Formula  Space group  System  Functional  Remark  Result
YMgTl  P6̄2m  (101̄0) surface, outermost layer YMgTl, subsurface Mg  r2SCAN  -  work function 3.62 eV
C16H20CoN14S2  P-1  (101) surface, ending in S over H, half a plane of H4N2, 2 C, C2HN and H, from the bulk band edges  r2SCAN+rVV10  -  electron affinity 3.63 eV
RbBiCr4O14  P21/c  O vacancy, site 4e at 0.13 0.22 0.87, in equilibrium with the phases into which the crystal would decompose  r2SCAN with HSE06 band edges  further charges may be stable  formation energy with Fermi level at valence band top (charge +2) -2.48 eV; formation energy with Fermi level at valence band top (charge +1) -0.76 eV
zinc diarsenide  P2₁/c  Se-on-As substitution, crystallographic site 4e, x/a = 0.07, y/b = 0.74, z/c = 0.89  HSE06  further charges may be stable  transition level above valence band (+1/-1) 0.87 eV; transition level below conduction band (+1/-1) 0.04 eV
Ba5Sb4  Cmce  Se on Sb's site, site 8d at 0.2 0 0, in the growth that favours it most  r2SCAN+rVV10 with HSE06 band edges  -  formation energy with Fermi level at valence band top (charge +1) -0.02 eV; formation energy with Fermi level at valence band top (charge 0) 0.33 eV; formation energy with Fermi level at valence band top (charge -1) 0.77 eV
hafnon (hafnium(IV) silicate)  -  H interstitial defect complexed with an Y-on-Hf substitution  r2SCAN  -  binding energy (positive if they attract) (Y_Hf(-1) + H_i(+1) → Y_Hf–H_i(0)) 0.49 eV; binding energy (positive if they attract) (Y_Hf(-1) + H_i(-1) → Y_Hf–H_i(-2)) -0.25 eV
Ba₂CaC₆O₆N₆  R3̄  Er-on-Ca substitution, assuming phase equilibrium with the bulk decomposition products  r2SCAN with HSE06 band edges  -  formation energy with Fermi level in mid gap 0.47 eV
TaWTe₄  Pmn2₁  -  r2SCAN+rVV10  -  formation energy -0.26 eV per atom
La5Si2Bi2  Cmce  (110) surface, ending in half a plane of La over La and Si  r2SCAN+rVV10  -  moment within spheres of topmost atoms (La) 0.44 μB
CaSc₂TiO₆  R3  Sc-site vacancy, Wyckoff site 3a, (x, y, z) = (0, 0, 0.72), atomic chemical potentials minimizing the defect formation energy  r2SCAN with HSE06 band edges  further charges may be stable  formation energy with Fermi level in mid gap 1.27 eV
Y₂MoO₆  I4₁/acd  neutral Y-site vacancy, at the Y-rich extreme  r2SCAN  -  formation energy 13.36 eV
Ni₄Pt  I4/m  (110) surface, outermost layer Ni, subsurface Ni and Pt  r2SCAN  -  outer atoms move out from slab middle (Ni) -0.13 Å
chalcopyrite CuBSe₂  -  self-trapped hole (STH)  r2SCAN  no self-trapped carrier was found  trapping energy 0.00 eV
Y2O3  Ia-3  W migration by the interstitial mechanism, bixbyite, charge +2, unpaired electrons: 2  HSE06  -  migration barrier (in all three dimensions) 2.52 eV
CsTaB₂O₆  Pmn2₁  H interstitial defect  HSE06  -  transition level above valence band (+1/-1) 3.95 eV; transition level below conduction band (+1/-1) 0.99 eV
NaNpO₂(CO₃)  Pmn2₁  (110) surface, outermost layer O, subsurface a half layer of Np₂O₄, C, O and O  r2SCAN  -  filled surface states above valence top 0.12 eV; tensile surface stress averaged over directions 0.6 N/m